W at the [-111] Σ13 (431) symmetric tilt grain boundary in bcc Mo, area per solute atom of 1.01 nm² by r²SCAN (remark: not checked against measurements) → ΔE_seg,FS from substitutional bulk Mo, minimum-energy site on either fracture surface, negative if bound 0.01 eV